Crystal, Space group, experiment, Method, Calculated band gap [eV]
ZnInS₂, #164, -, hybrid DFT (HSE06), 1.50
Sr₁₆Sn₇TeO₃₂, #10, -, r2SCANh, 2.47
KNaTl₂V₂O₇, #143, -, DFT (r2SCAN), 2.47
BiSn₄V₁₅O₄₈, #1, -, hybrid DFT (HSE06), 3.09
Cs₃NaCd₄Te₆, #22, -, hybrid DFT (HSE06), 2.36
IrAsTe, #198, -, DD-RSH-CAM with spin-orbit coupling, 1.18
Sr2ThGe4O12, P4/nbm, -, hybrid DFT (HSE06), 5.23
CdAl2SiP4, Pc, -, hybrid DFT (HSE06), 2.14
BaCaSiO₄, #19, -, PBE0, 7.50
Si₄Te₅Se₃, #120, -, hybrid DFT (HSE06), 2.18
Ba₂LaW₂N₆, #139, -, DFT (r2SCAN), 0.00
NaSbO₂(OH)₂, #2, -, r2SCAN+rVV10, 3.35
CsBa₂Mo₂ReO₁₂, #15, -, hybrid DFT (HSE06), 4.71
Sr9B8O7N12, Pm, -, hybrid DFT (HSE06), 1.68
Mg6Pd5HfBr36, P321, -, hybrid DFT (HSE06), 2.10
AgCuSb₂Se₄, #11, -, hybrid DFT (HSE06), 1.26
SnGe₂Si, #7, -, hybrid DFT (HSE06), 0.90
Na₃Li₃Sb₂, #156, -, r2SCAN+rVV10, 1.25
InSbO₂F₄, #13, -, r2SCAN+rVV10, 2.06
Ir2Cd3, P4132, -, DFT (r2SCAN), 0.00
Gd₃BiO₆, #148, -, DFT (r2SCAN), 3.41
La₂NiSi, #26, -, DFT (r2SCAN), 0.00
Cu₂SiTe₃, #9, -, hybrid DFT (HSE06), 1.02
Na₃Ba₂Ir₆B₆, #139, -, r2SCAN+rVV10, 0.00
Al₂Te₂S, #20, -, hybrid DFT (HSE06), 2.68
TlSbF₆, #148, -, hybrid DFT (HSE06), 5.46
Sr₃Zr₂O₅S₂, #36, -, DFT (r2SCAN), 2.97
Ag3NbO4, P-1, -, DFT (r2SCAN), 1.11
Y₂Mo₃O₁₂, #15, "Y2Mo3O12 (phase not stated): optical gap = 4.1 eV (undoped, sol-gel sample, absorbs water, optical absorption)", hybrid DFT (HSE06), 4.67
AgAu2Sc2InO6, C2/m, -, HSEsol, 2.50
Be₄BO₄N, #160, -, HSE06+D3, 7.03
LuIr₂Ge₂, #129, -, DFT (r2SCAN), 0.00